First-principles data

Calculations on an O atom (bonded to 1 In, 1 Ga and 1 Zn; 2.69 Å from the defect) at interstitial H (charge -1; as a hydroxyl; nearest metals Ga at 2.4 Å, In at 2.5 Å, In at 2.6 Å, In at 2.8 Å and Ga at 3.0 Å) in amorphous InGaZnO4 of low density (4.75 g/cm³) with DFT (r2SCAN) (remark: such values missed their lab check; a learned potential made the glass; it may ionize in a larger cell; metals trap two of the electrons, and in HSE06 such forms are almost never as stable as charge +1; the sign means little, as η is near 1) yield a ¹⁷O NMR quadrupolar coupling parameter C_Q of -5.22 MHz and a quadrupolar asymmetry of 1.